Simulation summary

## monoclinic TaMo2S3Se3 (Cm)
rVV10 results
volume: 20.3 Å³/atom

## hexagonal LuScH2Br4 (P-6)
vdW-DF-cx results
theoretical band gap: 2.89 eV

## Cd5ZnS3Se3 (P3m1), -2.25% biaxial strain in the (10-10) plane
Stillinger-Weber (force field) results
volume: 24.5 Å³/atom

## cubic VMnFeZn (F-43m)
PBEsol results
remark: doubtful
density: 8.145 g/cm³
mean distance to the nearest neighbour: 2.468 Å
lattice constant a: 5.700 Å
mean distance from the Zn site to its 8 nearest neighbours: 2.468 Å

## orthorhombic KO (Cmce), under uniaxial strain of +1.5% in the [100] direction, other dimensions fixed
HSE06 results
mean distance to the nearest neighbour: 2.095 Å
shortest distance from O to its first shell of neighbours: 1.494 Å
longest distance from O to its first shell of neighbours: 1.494 Å

## rhombohedral Ag3TaSSe3 (R3m), -1% (11-20) biaxial strain
PBEsol results
volume: 27.6 Å³/atom

## tetragonal CrRh2Pb (I4/mmm)
PBEsol+DMFT results
largest lasting moment of a d shell in the paramagnet: 3.525 μB
largest instantaneous moment of a d shell: 3.760 μB

## Nb2SSeTe2 (P3m1)
r2SCAN+rVV10 results
lattice constant a: 3.547 Å
lattice constant c: 26.76 Å
density: 6.288 g/cm³
mean distance to the nearest neighbour: 2.626 Å
shortest distance from Se to its first shell of neighbours: 2.587 Å
longest distance from Se to its first shell of neighbours: 2.588 Å

## monoclinic Ni3Sn4 (C2/m)
HSEsol results
remark: doubtful: the average over energy may be far from the value at the Fermi level itself, and can even change the other way
density of states within about 0.2 eV of the Fermi level: 0.310 states/eV per atom

## Mn2ZnGa (I4/mmm)
PBEsol results
magnetic moment: 0.00 μB/atom

## O3-NaCoO2 (R-3m)
PBEsol results
remark: doubtful
mean electronic relative permittivity: 8.170
long-wavelength refractive index (mean over directions): 2.858

## LiAgCu4Ga2S8 (Amm2)
PBEsol results
density of states within about 0.4 eV of the Fermi level: 0.620 states/eV per atom

## Hf3Ti2In3 (Immm), +2.4% shear strain between [001] and [100]
N12 results
theoretical band gap: 0.00 eV

## tetragonal LuTaO4 (I4_1/amd)
PBEsol results
electron effective mass: 0.52 m_e

## Ir3Fe3Pd (Cmcm), at 6 GPa
TM results
magnetic moment: 0.00 μB/atom

## orthorhombic ZrW2C2 (Immm)
HSE06 results
remark: without LO-TO splitting
highest zone-center phonon: 702 cm-1

## trigonal Cd5HgS4Se2 (P3m1)
Stillinger-Weber (force field) results
volume: 25.8 Å³/atom

## CrSi (P213), +3% biaxial strain in the (111) plane, other dimensions held
r²SCAN results
remark: doubtful
energy relative to the unstrained cell: 32.84 meV/atom

## monoclinic C8H8I4 (P2_1/c), [010] axis strained uniaxially by +1%
HSE06+D3(BJ) results
theoretical band gap: 3.48 eV

## monoclinic Ca2ZnNSb (P2_1/m), -1% (100) biaxial strain
SCAN0 results
theoretical smallest direct gap: 2.170 eV

## orthorhombic Cd2ZnSSe2 (Cmc2_1), [100] axis strained uniaxially by +1.2%
mBJ results
theoretical band gap: 2.39 eV

## Si3Ge7 (I-4m2), +1.6% uniaxial strain along [100]
PET-OMAD-S (machine-learned potential) results
volume: 22.0 Å³/atom

## HfZr2Pd4Ge2Si2 (Immm)
PBEsol results
volume: 16.1 Å³/atom

## hexagonal CaHgGe (P6_3/mmc)
PBEsol results
volume: 23.6 Å³/atom

## tetragonal Ca3Fe2O5I2 (I4/mmm)
SCAN results
density of states within about 0.4 eV of the Fermi level: 0.187 states/eV per atom
spin polarisation near the Fermi level: -57.46 %
largest spin moment on one atom: 3.973 μB

## orthorhombic RuCo3Si8 (Cmmm)
PBEsol results
bulk modulus: 193 GPa

## SrIr2Si2 (I4/mmm), -3% uniaxial strain along [100]
PBEsol results
density of states within about 0.2 eV of the Fermi level: 0.294 states/eV per atom
energy relative to the unstrained cell: 11.61 meV/atom
uniaxial stress, positive in tension: -6.925 GPa

## trigonal Ta2SnS4Se2 (P3m1)
HSE06+D3(BJ) results
remark: doubtful: it includes the strain energy of another functional's geometry
formation energy: -0.77 eV/atom

## cubic Mn3Si (Pm-3n), using the Mo3Si cell parameters
HSE06 results
theoretical band gap: 0.00 eV
measured: unstrained Mn3Si (Fm-3m): band gap 0 eV (metallic, no gap)

## monoclinic Ni3Ag2IrCu9 (Cm)
PBEsol results
mean distance from the Ir site to its 12 nearest neighbours: 2.620 Å

## rhombohedral Ba4HgPb2 (R-3m), using the Sr4HgPb2 cell parameters
SevenNet-l3i5 (machine-learned potential) results
shear modulus (Hill average): 9.37 GPa
Young's modulus (Hill average): 25.97 GPa
elastic constant C11: 53.78 GPa
elastic constant C12: 36.24 GPa
elastic constant C13: 26.98 GPa
elastic constant C33: 55.12 GPa

## Cd6S2SeTe3 (Cm), +2% biaxial strain in the (001) plane, other dimensions held
Stillinger-Weber (force field) results
energy relative to the unstrained cell: 8.191 meV/atom
mean in-plane stress, positive in tension: 2.138 GPa